Q: What does PBEsol, from the optical spectrum give for CaDyS2 (Fd-3m, #227) (wavelength: 555, thickness: 200)?
A: The ωp,intra is 4.64 eV.